crystal, symmetry, theory, remark, result
CoO8SbSr4, No. 65, r2SCAN+U, has imaginary modes, largest phonon frequency in the Brillouin zone 764 cm^-1
Rb2TiTeO6, R3, r2SCAN, -, largest phonon frequency in the Brillouin zone 697 cm^-1; highest Γ-point LO phonon wavenumber 697 cm^-1; centroid of the phonon DOS 338 cm^-1; Debye temperature from the mean phonon frequency 648 K; largest frequency gap in the phonon band structure 36 cm^-1; zero-point energy correction 62.9 meV/atom
FeO6PdSr2, No. 148, r2SCAN+U, "may be too low, without LO-TO splitting", largest phonon frequency in the Brillouin zone 657 cm^-1
Gd3AlO, Pm-3m, r2SCAN, -, "largest phonon frequency in the Brillouin zone 396 cm^-1; centroid of the phonon DOS 174 cm^-1; Debye temperature from the mean phonon frequency 334 K; largest frequency gap in the phonon band structure 158 cm^-1; zero-point energy correction 32.4 meV/atom; constant-volume specific heat (Cv, 298 K) 0.224 kJ/(kg K)"